Calculated properties

(112̄0) rhombohedral Li₂NbBiO₆ surface (space group R3̄, no. 148), 10.5 Å thick by AM05 → computed smallest direct gap 0.903 eV
AlGaP2 (space group P3m1), (11-20) surface, 5.8 Å film by LDA → electron affinity 4.78 eV